Computed values

Crystal	Symmetry	Method	Result
Pb3MgTa2O9	P-3m1	r²SCAN + SOC	spin-orbit-induced spin splitting in the valence band 0.00 meV; valence-band spin-splitting constant 0.00 eV Å; conduction-electron spin splitting 0.00 meV; spin-splitting coefficient α for conduction electrons 0.00 eV Å
rhombohedral RbNa₂InF₆	R3	r²SCAN + SOC	spin-orbit-induced spin splitting in the valence band 2 meV; conduction-electron spin splitting 0.00 meV
monoclinic C₉H₆O₄	P2₁/c	r²SCAN + SOC	spin-orbit-induced spin splitting in the valence band 0.00 meV; valence-band spin-splitting constant 0.00 eV Å; conduction-electron spin splitting 0.00 meV; spin-splitting coefficient α for conduction electrons 0.00 eV Å
monoclinic Zn₃(PO₄)₂	P2₁/c	r²SCAN + SOC	spin-orbit-induced spin splitting in the valence band 0.00 meV; valence-band spin-splitting constant 0.00 eV Å; conduction-electron spin splitting 0.00 meV; spin-splitting coefficient α for conduction electrons 0.00 eV Å
cubic Sr₁₀Al₂ClF₂₅	Fd3̄m	r²SCAN + SOC	spin-orbit-induced spin splitting in the valence band 0.00 meV; valence-band spin-splitting constant 0.00 eV Å; conduction-electron spin splitting 0.00 meV; spin-splitting coefficient α for conduction electrons 0.00 eV Å
monoclinic C₁₄H₁₂N₂O₂	P2₁/c	r²SCAN + SOC	spin-orbit-induced spin splitting in the valence band 0.00 meV; valence-band spin-splitting constant 0.00 eV Å; conduction-electron spin splitting 0.00 meV; spin-splitting coefficient α for conduction electrons 0.00 eV Å
monoclinic AgAsO₂	C2	r²SCAN + SOC	spin-orbit-induced spin splitting in the valence band 2 meV; conduction-electron spin splitting 34 meV
monoclinic Ba₂Cu₂HfSe₅	C2/m	r²SCAN + SOC	spin-orbit-induced spin splitting in the valence band 0.00 meV; valence-band spin-splitting constant 0.00 eV Å; conduction-electron spin splitting 0.00 meV; spin-splitting coefficient α for conduction electrons 0.00 eV Å
orthorhombic CsZnScTe₂Se	Cmcm	r²SCAN + SOC	spin-orbit-induced spin splitting in the valence band 0.00 meV; valence-band spin-splitting constant 0.00 eV Å; conduction-electron spin splitting 0.00 meV; spin-splitting coefficient α for conduction electrons 0.00 eV Å
triclinic AsPS₄	P1̄	r²SCAN + SOC	spin-orbit-induced spin splitting in the valence band 0.00 meV; valence-band spin-splitting constant 0.00 eV Å; conduction-electron spin splitting 0.00 meV; spin-splitting coefficient α for conduction electrons 0.00 eV Å
tetragonal ZrS₂	I4/m	r²SCAN + SOC	spin-orbit-induced spin splitting in the valence band 0.00 meV; valence-band spin-splitting constant 0.00 eV Å; conduction-electron spin splitting 0.00 meV; spin-splitting coefficient α for conduction electrons 0.00 eV Å
CaPdF6	R-3	r²SCAN + SOC	spin-orbit-induced spin splitting in the valence band 0.00 meV; valence-band spin-splitting constant 0.00 eV Å; conduction-electron spin splitting 0.00 meV; spin-splitting coefficient α for conduction electrons 0.00 eV Å